When N2O adsorbed on C2H5-precovered Ru(0001) with 4.9 C2H5 per nm² (1.02 nm² surface supercell) is calculated with RPBE//rev-vdW-DF2 (remark: the same calculation in rev-vdW-DF2 missed its lab check on clean surfaces; the layer has a lower arrangement that the search missed; the search may have missed a lower arrangement of the layer), the binding energy to the surface (negative if bound) is 0.12 eV. When SiMe3Cl adsorbed on GaN(0001), with three Cl for every four top Ga atoms (non-dissociative adsorption, θ = 0.95 nm⁻²) is calculated with RPBE-D3//r²SCAN+rVV10 (remark: not checked against measurements; the slab has an unscreened polarization field), the ΔE_ads (negative means binding) is -0.34 eV. We ran r²SCAN+rVV10//rev-vdW-DF2 on Co(CO)4* on CoSi2(111) (Si-terminated) with 8.1 Cl per nm² pre-adsorbed (1.12 nm² surface supercell) (remark: the same calculation in rev-vdW-DF2 missed its lab check on clean surfaces; the surface itself rearranges) and found that its binding energy to the surface (negative if bound) is -0.40 eV. When EtOH adsorbed on fluorinated monoclinic ZrO2(001), with 7.5 bridging F per nm² (non-dissociative adsorption, θ = 0.93 nm⁻²) is calculated with rev-vdW-DF2//r²SCAN+rVV10 (remark: not checked against measurements), the ΔE_ads (negative means binding) is -1.31 eV. We ran rev-vdW-DF2 on MoF6 on O/Mo(321) at an O precoverage of 10.8 atoms/nm² (1.11 nm² surface supercell) (remark: this method missed its lab check on clean surfaces; the layer rearranges into a higher form than its reference, and a lower one may exist; it may split as it lands) and found that its binding energy to the surface (negative if bound) is -1.62 eV. We ran HSE06-D3//r²SCAN+rVV10 on OH adsorbed on fluorinated bixbyite Y2O3(111), with 9.3 F per nm² (coverage 0.52 per nm², intact) (remark: not checked against measurements; the program warned about an electronic state; a self-trapped state could be lower; the gap nearly closes, so it's sensitive to the cell and method; one of several forms of this termination; a bond of the surface opens) and found that its ΔE_ads (negative means binding) is -0.77 eV. When adsorbed Al(CH3)Cl2 on θ-CuAl2(101) with mixed Al/Cu termination is calculated with r²SCAN+rVV10//rev-vdW-DF2 (remark: the same calculation in rev-vdW-DF2 missed its lab check), the binding energy to the surface (negative if bound) is -1.63 eV and the reaction energy to form it from solid aluminum and gaseous CH4, HCl and H2 is -3.18 eV. We ran ωB97M-V//r²SCAN+rVV10 on GaEt3 adsorbed on Ge(100)-(2×1), with one OH and one H on each dimer, and every OH on the same side of the row (non-dissociative adsorption, θ = 0.78 nm⁻²) (remark: not checked against measurements; at best metastable, as a reacted form is lower in r2SCAN+rVV10) and found that its ΔE_ads (negative means binding) is -1.23 eV. We ran ωB97M-V//r²SCAN+rVV10 on hydroxylated monoclinic HfO2(001) (7.6 bridging OH per nm²) with adsorbed NF3 (non-dissociative adsorption, θ = 0.95 nm⁻²) (remark: not checked against measurements; at best metastable, as a reacted form is lower in r2SCAN+rVV10) and found that its ΔE_ads (negative means binding) is -0.38 eV. When NiCl2(ads) on (Al,Ni)-terminated NiAl(110) with Cl preadsorbed at 7.5 nm⁻² (0.94 nm² surface supercell) is calculated with optB88-vdW//rev-vdW-DF2 (remark: the same calculation in rev-vdW-DF2 missed its lab check on clean surfaces; an adsorbed state may be short-lived), the binding energy to the surface (negative if bound) is -2.27 eV and the adsorption energy relative to that on the clean surface (positive = destabilized) is 0.82 eV. We ran RPBE//rev-vdW-DF2 on H2 on Al/Rh-terminated RhAl(110) with 8.9 preadsorbed CH3 per nm² (1.01 nm² surface supercell) (remark: the same calculation in rev-vdW-DF2 missed its lab check on clean surfaces) and found that its binding energy to the surface (negative if bound) is 0.02 eV. We ran r²SCAN+rVV10 on Hf[N(CH3)2]4 adsorbed on a bare TiC(100) slab (non-dissociative adsorption, θ = 0.82 nm⁻²) (remark: this method missed its lab check) and found that its ΔE_ads (negative means binding) is -2.66 eV. When SiH2(NMe2)2 adsorbed on Si(111), with one H on each top Si atom (non-dissociative adsorption, θ = 0.87 nm⁻²) is calculated with RPBE-D3//r²SCAN+rVV10 (remark: not checked against measurements), the ΔE_ads (negative means binding) is -0.41 eV. When atomic N adsorbed on bare anatase TiO2(001) (adsorbate density 0.78 nm^-2) is calculated with HSE06-D3//r²SCAN+rVV10 (remark: not checked against measurements; the real surface's reconstruction is left out; the surface is metastable, as it has a lower form; a bond of the surface opens), the ΔE_ads (negative means binding) is -2.92 eV and the binding energy relative to ½ N2 (negative = more stable than ½ N2) is 1.99 eV. When H2 adsorbed on 4H-SiC(0001), with one H on each top Si atom (coverage 1.02 per nm², intact) is calculated with ωB97M-V//r²SCAN+rVV10 (remark: not checked against measurements), the ΔE_ads (negative means binding) is -0.04 eV. We ran RPBE//rev-vdW-DF2 on SiH4 on Ni/Si-terminated NiSi(111) with 8.6 preadsorbed CO per nm² (1.16 nm² surface supercell) (remark: the same calculation in rev-vdW-DF2 missed its lab check on clean surfaces; the surface itself rearranges) and found that its binding energy to the surface (negative if bound) is 0.18 eV and its adsorption energy relative to that on the clean surface (positive = destabilized) is 0.05 eV.